Calculated properties

Experiment gives USi2 (phase not stated) a work function of 3 eV (thermionic emission). According to optB86b-vdW, the ThSi2-type USi2(100) surface (slab thickness = 3.8 Å) has a work function of 3.54 eV. At the DFT-PBEsol level, the (11-20) surface of Sc2PBi [R-3m] (5.7 Å film) shows a work function of 4.17 eV. According to DFT-r2SCAN, V_Y⁰ in a sheet of YSiTe3 (supercell of 40 atoms) has a work function of 5.87 eV. At the MS-B86bl level, the TiMo2(10-11) surface [P-3m1] (slab thickness = 8.9 Å) shows a work function of 3.72 eV. According to optPBE-vdW, the (100) surface of HfNb2VC4 [I4/mmm] (6.6 Å film) has a work function of 3.66 eV. According to DFT-r2SCAN, the La4AgAl(110) surface [P4/mmm] (slab thickness = 10.9 Å) has a work function of 3.05 eV. At the r2SCAN+SOC level, the Nb4VIr5(110) surface [P4/mmm] (slab thickness = 8.0 Å) shows a work function of 4.54 eV. At the DFT-HSE06 level, a film with its surfaces parallel to the (100) planes of SrAuBi2 (around 7 Å in thickness, indices relative to the ordered structure's axes, outermost Sr exchanged for Ba) shows a work function of 3.13 eV. According to DFT-r2SCAN, the ScTiNi2(110) surface [P4/mmm] (slab thickness = 6.4 Å) has a work function of 3.69 eV. According to mBEEF, the (100) surface of Y3AsS2 [Immm] (3.9 Å film) has a work function of 2.77 eV. At the DFT-PBEsol level, the (100) surface of Ti5Sn [Cmmm] (6.0 Å film) shows a work function of 3.99 eV. At the DFT-HSE06 level, the Zr3N2(11-20) surface [R3m] (slab thickness = 9.6 Å) shows a work function of 3.22 eV.